beta-gallia, Li–F complex (Li<sub>Ga</sub>–F<sub>O</sub>), minimum-energy configuration at every charge state by DD-r²SCAN (remark: the supercell may bias an open shell's anisotropy; not checked against measurements) => P<sub>min</sub> (q = 0), lowest principal value of the elastic dipole tensor P<sub>ij</sub> (P > 0 for expansion) -0.2 eV, intermediate principal elastic dipole component, charge 0 (sign convention: positive = expansive) 1.2 eV, P<sub>1</sub> in the 0 charge state (elastic dipole principal values ordered P<sub>1</sub> ≥ P<sub>2</sub> ≥ P<sub>3</sub>, positive for dilatation of the crystal) 3.2 eV
gallium(III) arsenide, Cr on the Ga site (Cr<sub>Ga</sub>) by DD-RSH-CAM (remark: spin-orbit coupling matters here, and is left out; may be too deep; less sure for a partly filled d or f shell; this method missed its lab check) => acceptor ionization energy (-/0) 0.48 eV, E<sub>CBM</sub> - E(-/0) 1.09 eV [observed: GaAs (F-43m): defect level above the valence band = 0.81 eV (for Cr, single acceptor (0/-)), defect level below the conduction band = 0.81 eV (for Cr, acceptor, extrapolated to 0 K)]